{"formula": "RuSi", "sg": "#221", "case": "yttrium diffusion by exchange with a vacancy, occupying the Si lattice site, associated with a missing Si atom", "xc": "DFT-r2SCAN", "Bader charge of Y (at the transition state) [e]": 1.52, "magnetic moment of Y (at the transition state) [μB]": 0, "relaxation volume (at the transition state) [Å³]": 10.3, "shortest Y-Ru distance (at the transition state) [Å]": 2.48, "shortest Y-Si distance (at the transition state) [Å]": 3.21}
{"formula": "In-Ga-O in the amorphous phase (In:Ga at. ratio 2:1)", "case": "Ga atom (bonded to 5 O; 2.86 Å from the defect) at an O vacancy (charge 0; the missing O was bonded to 2 In and 2 Ga; nearest metals In at 1.7 Å, Ga at 1.7 Å, In at 2.1 Å, Ga at 2.9 Å and Ga at 3.6 Å)", "xc": "DFT-r2SCAN", "remark": "not checked against measurements; a learned potential made the glass; includes a lasting rearrangement of the glass; with the core hole its sign may differ", "initial-state Ga 1s binding-energy shift (relative to its element's mean in the defect-free film) [eV]": 0.06, "initial-state Ga 1s binding-energy shift (relative to the same atom without the defect) [eV]": -0.04}
{"formula": "ZrSiO₄", "sg": "#141", "case": "phosphorus on the oxygen site (P_{O})", "xc": "G₀W₀@r2SCAN + r2SCAN relaxation energies", "remark": "the host's gap may be too narrow; not converged with the cell's size; not checked against measurements", "transition level above valence band (+1/0) [eV]": 3.83, "transition level above valence band (0/-1) [eV]": 4.23}
{"formula": "ceria (CeO2)", "sg": "Fm-3m", "case": "Be on Ce's site", "xc": "G₀W₀@r2SCAN + r2SCAN relaxation energies", "remark": "r2SCAN misplaces the host's 4f levels; a charge may not be stable; the host's gap may be too narrow; the carriers probably lie mostly on the host's atoms; not converged with the cell's size; not checked against measurements", "transition level above valence band (+3/+2) [eV]": 0.66}
{"formula": "Ga₂O₃ in the amorphous state", "case": "Ga atom (bonded to 5 O at 1.81 to 2.02 Å), defect-free, melt-quenched sample 8", "xc": "DFT-r2SCAN", "remark": "such values missed their lab check; a learned potential made the glass", "quadrupole coupling C_Q of ⁷¹Ga [MHz]": -26.4, "field-gradient asymmetry η": 0.45}
{"formula": "GaSb", "case": "antimony monovacancy (V_Sb), net charge +1 per defect, number density 1 x 10^20/cm^3, scattering by free charge carriers excluded", "xc": "r2SCAN + T-matrix and Boltzmann transport", "remark": "this method missed its lab check on dopants that give free carriers; the defect's scattering is probably a little low; a lower structure may have been missed; this charge state may not be the stable one", "lattice thermal conductivity at 200 K [W/(m K)]": 12.2, "lattice thermal conductivity at 400 K [W/(m K)]": 8.10, "lattice thermal conductivity at 600 K [W/(m K)]": 6.22}
{"formula": "In", "sg": "I4/mmm", "case": "body-centred tetragonal structure, in shear on (011) along [11-1], other stresses relaxed", "xc": "DFT-r2SCAN", "remark": "in r2SCAN the structure is unstable, or nearly so, even before it's strained", "volume change (at 1.4% shear strain) [%]": 0.0, "volume change (at 2.4% shear strain) [%]": 0.0, "volume change (at 3% shear strain) [%]": 0.0, "volume change (at 3.5% shear strain) [%]": -0.1, "volume change (at 3.9% shear strain) [%]": 0.0, "volume change (at 4.4% shear strain) [%]": 0.0}
{"formula": "Ga-Zn-O in the amorphous phase (Ga:Zn at. ratio 1:5)", "case": "O atom (bonded to 2 Ga and 2 Zn; 3.18 Å from the defect) at an O vacancy (charge +2; the missing O was bonded to 1 Ga and 2 Zn; nearest metals Zn at 1.8 Å, Zn at 1.8 Å, Ga at 2.9 Å, Zn at 3.1 Å and Zn at 3.5 Å)", "xc": "LAK on r2SCAN geometries", "remark": "such values missed their lab check; a learned potential made the glass", "quadrupole coupling C_Q of ¹⁷O [MHz]": 1.02}
{"formula": "Ru", "sg": "#194", "case": "Ar bound to a monovacancy, Ar coordinated by 12 Ru", "xc": "DFT-r2SCAN", "remark": "not checked against measurements; the small cell strains the interstitial, raising its energy", "binding energy of interstitial Ar to the vacancy (positive if they attract, without zero-point energy) [eV]": 8.01, "binding energy of interstitial Ar to the vacancy (positive if they attract, with zero-point energy) [eV]": 8.06}
{"formula": "hydroxylated anatase TiO₂(001) slab with 4.7 terminally bound OH per nm² of surface", "case": "Si atom (in SiH3; bonded to 3 H, and to O of the surface) of the adsorbed product of the step O-H* + SiH3(NiPr2) → O-SiH3* + HNiPr2, at a coverage of 0.78/nm²", "xc": "HSE06 ΔSCF on r2SCAN+rVV10 geometries", "remark": "its lab check passed, but had no case like this; the real surface's full reconstruction is left out; the product may have lower forms", "core-level Si 2p3/2 binding energy (from the vacuum level of the adsorbate-free surface, calibrated to one measured line) [eV]": 106.72}
{"formula": "gas-phase protolysis Pt(CH3)2(cod) + H2O2 → Pt(CH3)(OOH)(cod) + CH4", "case": "cod: 1,5-cyclooctadiene", "xc": "ωB97X-D3(BJ)", "reaction entropy at 298 K and 1 bar [J/(mol K)]": -22.2, "zero-point contribution to the reaction enthalpy [kJ/mol]": -1.4}
{"formula": "In-Ga-O in the amorphous phase (In:Ga at. ratio 1:5)", "case": "O atom (bonded to 1 In and 2 Ga; 2.94 Å from the defect) at interstitial H (charge -1; as a hydroxyl; nearest metals Ga at 2.3 Å, Ga at 2.8 Å, Ga at 2.8 Å, Ga at 2.8 Å and Ga at 3.2 Å)", "xc": "DFT-r2SCAN", "remark": "such values missed their lab check; a learned potential made the glass; the structure isn't a minimum in HSE06; metals trap two of the electrons, and in HSE06 such forms are almost never as stable as charge +1", "quadrupole coupling C_Q of ¹⁷O [MHz]": 6.12, "field-gradient asymmetry η": 0.43}
{"formula": "bare GaN(10-10)", "case": "recoil ejection of N from the surface, kick along the outward normal to the N atom, which has 3 N-Ga bonds to the surface and is outermost, 0.99 nm² cell at 0 K", "xc": "r2SCAN molecular dynamics", "remark": "not checked against measurements; a weaker kick sends it skimming sideways, and might free it in the end; from the kinematics of one elastic head-on hit from behind, so not a sputtering threshold", "minimum He ion energy to give the threshold recoil [eV]": 11.5, "minimum Ne ion energy to give the threshold recoil [eV]": 8.23, "minimum Ar ion energy to give the threshold recoil [eV]": 10.4, "minimum Kr ion energy to give the threshold recoil [eV]": 16.2, "minimum Xe ion energy to give the threshold recoil [eV]": 22.9, "minimum electron energy to give the threshold recoil [keV]": 48.5}
{"formula": "wurtzite ZnO containing 33.3 at.% manganese relative to total cations", "case": "cell and ions relaxed to zero stress, single Zn₃₂Mn₁₆O₄₈ SQS cell", "xc": "r2SCAN+rVV10", "remark": "an electronic state is unsure", "density [g/cm³]": 5.307}
{"formula": "single Pt atom adsorbed at an A-type, square-microfaceted step of Ti(0001)", "xc": "transition-state theory on PBEsol", "remark": "the same calculation in r2SCAN+rVV10 missed its lab check on barriers; a lower route may have been missed; the program warned about an electronic state", "rate per path of hopping on the terrace (25 °C) [s⁻¹]": 1.6e+07, "rate per path of hopping on the terrace (100 °C) [s⁻¹]": 1.7e+08, "rate per path of hopping on the terrace (250 °C) [s⁻¹]": 2.5e+09, "rate per path of hopping on the terrace (400 °C) [s⁻¹]": 1.1e+10}
{"formula": "single Au atom adsorbed at an A-type, square-microfaceted step of Ir(111)", "xc": "transition-state theory on PBEsol with r2SCAN+rVV10's prefactor", "remark": "the same calculation in r2SCAN+rVV10 missed its lab check on barriers", "rate per path of hopping on the terrace (25 °C) [s⁻¹]": 1.2e+09, "rate per path of hopping on the terrace (100 °C) [s⁻¹]": 4.9e+09, "rate per path of hopping on the terrace (250 °C) [s⁻¹]": 2.4e+10, "rate per path of hopping on the terrace (400 °C) [s⁻¹]": 5.8e+10}
{"formula": "gas-phase ligand-exchange reaction YCl₃ + Zn(C₂H₅)₂ → Y(C₂H₅)Cl₂ + Zn(C₂H₅)Cl", "xc": "ωB97X-D3(BJ)", "Y-C distance (new bond in the first product) [Å]": 2.28, "Y-C Mayer bond order (new bond in the first product)": 0.93, "Hirshfeld charge on the Y in the first product [e]": 0.78, "Zn-Cl distance (new bond in the second product) [Å]": 2.11, "Zn-Cl Mayer bond order (new bond in the second product)": 1.02, "Hirshfeld charge on the Zn in the second product [e]": 0.50}
{"formula": "AlN", "case": "boron–yttrium complex (B_{Al}–Y_{Al}), charge -1, spin 1/2, about Cs symmetry, nucleus: B with 3 N at 1.52 to 1.59 Å and 2 Al at 2.38 to 2.39 Å, part of the defect and with the most spin", "xc": "PBEsol on HSE06 geometries", "isotropic ¹¹B hyperfine coupling a [MHz]": 66.6, "axial ¹¹B hyperfine coupling b (A∥ = a + 2b) [MHz]": 26.9, "quadrupole coupling eQVzz/h of ¹¹B [MHz]": -0.44, "net spin on the atom (in its Voronoi cell) [electrons]": 0.372}
{"formula": "Si(111) surface with each topmost Si atom bonded to one H atom", "case": "etch step (*Si)SiI3 + HI(g) → *SiH + SiI4(g) (HI breaking the last Si-Si back bond; once the site has reacted with 2 HI), lateral cell size: 1.15 nm²", "xc": "HSE06-D3(BJ)//r2SCAN+rVV10", "remark": "not checked against measurements; may include the relief of strain in an etched pit; other bonds change too", "reaction energy (from the separated reactants to the adsorbed products, before desorption) [eV]": -0.92}
{"formula": "gaseous TiCl2(OMe)2", "case": "name: dichlorodimethoxotitanium", "xc": "G0W0@ωB97X-D3(BJ)//ωB97X-D3(BJ)", "remark": "not checked against measurements", "binding energy of occupied level 1 (counted from the highest, with levels of like energy grouped) [eV]": 11.0, "binding energy of occupied level 2 (counted from the highest, with levels of like energy grouped) [eV]": 11.2, "binding energy of occupied level 3 (counted from the highest, with levels of like energy grouped) [eV]": 11.9, "binding energy of occupied level 4 (counted from the highest, with levels of like energy grouped) [eV]": 11.9, "binding energy of occupied level 5 (counted from the highest, with levels of like energy grouped) [eV]": 12.3, "binding energy of occupied level 6 (counted from the highest, with levels of like energy grouped) [eV]": 12.5}
{"formula": "initially unpassivated gold (111) surface with chlorine adsorbed to an areal density of 4.6 atoms/nm²", "case": "reaction 1/2 Cl2(g) → Cl(surface), in-plane supercell area: 0.87 nm2", "xc": "rev-vdW-DF2//r2SCAN+rVV10", "remark": "r2SCAN+rVV10 missed its lab check", "mean reaction energy (from zero up to this coverage) [eV]": -1.02, "mean reaction energy (from 3.4 per nm² up to this coverage) [eV]": -1.00}
{"formula": "O vacancy close to the o-HfO₂(100)/a-SiO₂ heterointerface", "case": "5.7 Å from interface 1 in a-SiO₂, coordinated by 2 Si", "xc": "TASK", "remark": "one site in one model; shallow levels aren't counted; includes a wider rearrangement of the stack", "stable charge with the Fermi level at the VBM of orthorhombic HfO2 [e]": 2, "stable charge with the Fermi level at the CBM of orthorhombic HfO2 [e]": -2}
{"formula": "InGaZnO₄", "sg": "#10", "case": "magnesium–tungsten complex (Mg_{Zn}–W_{In}), Ga and Zn ordered in rows, charge +2, spin 1/2, on the In site with 6 O at a mean 2.19 Å, about C1 symmetry, nucleus: In with 6 O at 2.13 to 2.31 Å, 3.33 Å from the atom with the most spin", "xc": "DFT-HSE06", "remark": "sensitive to the k-mesh; the isotropic part lacks core polarization", "isotropic ¹¹⁵In hyperfine coupling a [MHz]": 39.4, "axial ¹¹⁵In hyperfine coupling b (A∥ = a + 2b) [MHz]": 0.63}
{"formula": "SiHI₃(ads) → SiHI₂(ads) + I(ads) on HfSi(210) (Si termination, b < c < a setting)", "xc": "rev-vdW-DF2", "remark": "this method missed its lab check; it probably has a faster way to split; further bonds break past the saddle", "energy of the transition state relative to the gas-phase reactant [eV]": -2.43}
{"formula": "SiC", "sg": "#186", "case": "substitutional Cu on the Si site at the Si-core vacancy-type Frank partial, 4H polytype, b = 1/4[0001], u = ⟨11-20⟩, stacking-fault plane (0001), lowest-energy core model found, linear defect density 1 per 12.3 Å", "xc": "DFT-r2SCAN", "remark": "this method missed its lab check in Si; the clean core has a lower form, which was corrected for", "binding energy to the dislocation (positive if they attract, Fermi level 0.57 eV above the valence band) [eV]": 3.12, "binding energy to the dislocation (positive if they attract, Fermi level 1.74 eV above the valence band) [eV]": 2.88}
{"formula": "bare Cu(100) surface", "case": "ordered monolayer of the alcohol C10H5F17O (R-OH → RO* + ½ H2, R = 1H,1H,2H,2H-perfluorodecyl), surface density 3.16 molecules per nm², 1 in each cell", "xc": "BEEF-vdW on rev-vdW-DF2 geometries", "remark": "this kind of calculation missed its lab check; such changes were mostly too negative", "change in work function on coating [eV]": 0.64}
{"formula": "amorphous 3:1:1 indium-gallium-zinc oxide", "case": "Ga atom (bonded to 4 O at 1.82 to 1.93 Å), defect-free, melt-quenched sample 7", "xc": "HSE06 on r2SCAN geometries", "remark": "such values missed their lab check; a learned potential made the glass", "quadrupole coupling C_Q of ⁷¹Ga [MHz]": -16.6}
{"formula": "amorphous 1:3:2 indium-gallium-zinc oxide", "case": "O atom (neighbours Ga at 1.82 Å (which has 4 O), Zn at 1.90 Å (4 O), In at 2.18 Å (5 O); 3.05 Å from the defect) at an O vacancy (charge 0; the missing O was bonded to 2 Ga and 1 Zn; nearest metals Ga at 1.7 Å, Ga at 1.7 Å, Zn at 2.8 Å, Ga at 3.2 Å and Ga at 3.3 Å)", "xc": "r2SCAN with half a core hole", "remark": "such values missed their lab check; a learned potential made the glass", "shift of the onset of the O K-edge absorption (relative to the same atom without the defect) [eV]": -0.05, "shift of the centroid of the O K-edge absorption (relative to the same atom without the defect) [eV]": 0.01}
{"formula": "Sc/W co-doped tetragonal HfO₂ (P42/nmc) with 12.5% Sc and 6.25% W on the cation sites", "case": "cell and ions relaxed to zero stress, single Hf₂₆Sc₄W₂O₆₄ SQS cell", "xc": "r2SCAN+rVV10", "remark": "not checked against measurements; the tetragonal cell is distorted, and is tetragonal only on average", "shortest edge of the pseudocubic cell [Å]": 5.044, "middle edge of the pseudocubic cell [Å]": 5.070, "longest edge of the pseudocubic cell [Å]": 5.161}
{"formula": "reaction Cu(CH₃C(O)CHC(CH₂)O)* → Cu* + CH₃C(O)CHC(CH₂)O* on Al/Cu-terminated η2-CuAl(001) (axes b < c < a)", "xc": "harmonic transition-state theory on optB88-vdW//rev-vdW-DF2", "remark": "the same calculation in rev-vdW-DF2 missed its lab check on barriers", "log10 of the forward rate constant in s⁻¹ (200 °C)": 6.9, "log10 of the forward rate constant in s⁻¹ (300 °C)": 7.9, "log10 of the forward rate constant in s⁻¹ (400 °C)": 8.7, "log10 of the backward rate constant in s⁻¹ (300 °C, per site at unit coverages)": 6.2}
{"formula": "H_i close to the Si(001)–Si₄O₅N₂ boundary", "case": "1.3 Å from interface 1 into the Si, q = +1: bonded to 1 N, q = -1: bonded to 1 Si", "xc": "DFT-r2SCAN", "remark": "one site in one model; shallow levels aren't counted; its depth differs with its charge", "stable charge with the Fermi level at the VBM of Si [e]": 1, "stable charge with the Fermi level at the CBM of Si [e]": -1}
{"formula": "one Ga atom on suspended single-layer 1H-MoSe₂ containing one Mo vacancy", "xc": "rev-vdW-DF2 on r2SCAN+rVV10 geometries", "remark": "the same calculation in r2SCAN+rVV10 missed its lab check", "binding energy (at its deepest site, against the free atom, positive if bound) [eV]": 4.49, "energy relative to an adatom on the pristine sheet (at its deepest site) [eV]": -3.37}